First-principles data

Calculations on Sn_Ga defect near the interface between amorphous HfO$_{2}$ and the amorphous InGa$_{3}$Zn$_{2}$O$_{8}$ beneath it (6.3 Å from interface 1 on the amorphous InGa$_{3}$Zn$_{2}$O$_{8}$ side) with HISS (remark: one site in one model; shallow levels aren't counted) yield a stable charge state across the a-InGa$_{3}$Zn$_{2}$O$_{8}$ band gap of 1 e.